Calculated properties

Within evGW@r2SCAN, HfZr2TiO8 (C222) (+3% biaxial strain in the (010) plane) is found to have a calculated band gap of 5.5 eV. Au2CuSn4 (C2/m) (+1.5% biaxial strain in the (010) plane) was studied in DFT (PBEsol), where its density of electronic states g(E) within roughly 0.2 eV on either side of the Fermi level equals 0.342 states/eV per atom and its direction-averaged in-plane stress σip (positive for tension) equals 1.470 GPa. Within HSE06 hybrid DFT, CuPd3Mg4 (R-3m) is found to have a density of electronic states g(E) within roughly 0.2 eV on either side of the Fermi level of 0.306 states/eV per atom, a Hill-averaged shear modulus GH of 29.63 GPa, a Hill-averaged Young's modulus of 79.95 GPa, an elastic stiffness coefficient c11 of 145.1 GPa, an elastic stiffness coefficient c12 of 65.90 GPa and an elastic stiffness coefficient c13 of 54.09 GPa. Within r2SCAN meta-GGA, FeCdRbCsH6 (P3m1) (constrained to the CsRbMgFeH6 lattice) is found to have a bulk elastic modulus of 30 GPa. Sn3In2Pd3 (R-3m) (pressure: 5 GPa) was studied in PBEsol+DMFT, where its largest lasting magnetic moment of any d shell in the paramagnetic regime equals 0.014 μ_B, its largest instantaneous d-shell moment m_inst equals 0.658 μ_B and its quasiparticle mass enhancement 1/Z equals 1.008. Al2PSb (P3m1) (constrained to the Ga2PSb lattice) was studied in PET-MAD-S 1.6 (machine-learned potential), where its elastic stiffness coefficient c44 equals 29.06 GPa, its Poisson's ratio νH in the Hill approximation equals 0.284, its longitudinal wave speed cL in a polycrystal equals 5.663 km/s, its transverse sound velocity vt of the polycrystalline aggregate equals 3.110 km/s and its elastic Debye temperature θD equals 355.7 K. Within MACE-MPA-0 (machine-learned potential), Mn3Co5 (Pmm2) is found to have a bulk elastic modulus of 114 GPa. GaAl4As2Sb3 (I-4m2) was studied in AK13 (remark: doubtful), where its electron effective mass m* equals 0.28 m_e. antifluorite magnesium germanide (-1% uniaxial strain parallel to [001]) was studied in SevenNet-0 (machine-learned potential), where its average volume per atom equals 22 Å3/atom. Fe2LaBaO5 (P4/mmm) was studied in PBEsol+SOC, where its largest atomic spin magnetic moment equals 3.073 μ_B and its magnitude of the largest atomic orbital magnetic moment equals 0.039 μ_B. CrTlIO6 (C2) (FM configuration) was studied in PBEsol+U, where its magnetization M equals 0.2 μB/atom. C6H2B2Cl2S4 (P-1) was studied in RS-DDH, where its calculated band gap equals 5.2 eV. Within r2SCAN meta-GGA, rock-salt SnTe (Fm-3m) is found to have a photon energy at which the absorption coefficient reaches 10 μm⁻¹ of 0.731 eV, a R(589 nm) of 72.34 %, a real refractive index (589 nm) of 2.937, an extinction coefficient k at 589 nm of 5.194, a real refractive index (193 nm) of 1.577 and an extinction coefficient k at 193 nm of 1.671. In experiments on it, the refractive index is 6.5 (rock salt, 300 K). Ag4SO5 (I4/m) was studied in PET-OMAD-S (machine-learned potential), where its Hill-averaged shear modulus GH equals 48.10 GPa, its Hill-averaged Young's modulus equals 128.2 GPa, its elastic stiffness coefficient c11 equals 190.0 GPa, its elastic stiffness coefficient c12 equals 70.81 GPa, its elastic stiffness coefficient c13 equals 111.1 GPa and its elastic stiffness coefficient c33 equals 189.8 GPa. Within r2SCAN0, TaLu2LaO7 (Cmcm) ((001) biaxial strain, ε = +1.5%) is found to have a calculated minimum vertical band gap of 6.365 eV and a 50th-percentile optical transition energy of 11.63 eV. Mg2Pb3GeSn2S8 (C2/m) was studied in PET-MAD-S 1.6 (machine-learned potential), where its bulk elastic modulus equals 60 GPa.